substitutional B on the Si sublattice with added H, close to the interface of SiO₂ on Si(001) (model 2), 8.0 Å into the Si from interface 1
functional: r2SCAN
remark: one site in one model; not checked against measurements
binding energy E_b (> 0 if bound) with respect to the H interstitial 7.0 Å deep in Si, for E_F at the Si VBM: 0.84 eV
E_bind w.r.t. interstitial H lying 7.0 Å into the Si (mid-gap Fermi energy in Si, positive for exothermic binding): 0.84 eV
energy gained on trapping H from an interstitial site 7.0 Å deep in the Si with E_F at the bottom of the Si conduction band: 0.41 eV